Simulation summary

With transition-state theory on r²SCAN+rVV10 (no better than guessing on published processes), we obtain for the initial uptake of bis(ethylbenzene)molybdenum after the inhibitor 3-hexyne (100 Pa; a layer with a one-molecule gap in each cell wherever it stays) on bare Mo(110) versus amorphous SiO2 with 4.1 OH per nm² (precursor at 10 Pa) (remark: this method missed its lab check on sticking probabilities; first steps on ideal surfaces, not a film's selectivity; one patch of a glass that a learned potential made; the limits are for a further step that takes 1 s or no time; the slab has a lower form; this approach missed its lab check on selectivity; uptake on Mo(110) is rough; uptake on SiO2 is rough) a lower limit of log10 of the uptake-rate ratio Mo(110)/SiO2 at 150 °C of 3.3, a lower limit of log10 of the uptake-rate ratio Mo(110)/SiO2 at 250 °C of 2.6, a lower limit of log10 of the uptake-rate ratio Mo(110)/SiO2 at 350 °C of 2.2, an upper limit of the common logarithm of the uptake rate on Mo(110) divided by that on SiO2, 150 °C of 4.8, an upper limit of the common logarithm of the uptake rate on Mo(110) divided by that on SiO2, 250 °C of 6.5 and an upper limit of the common logarithm of the uptake rate on Mo(110) divided by that on SiO2, 350 °C of 7.6.